## W3Mo2 in Fmmm, (010) surface, 8.9 Å film
vdW-DF2 results
density of states within about 0.2 eV of the Fermi level: 0.867 states/eV per atom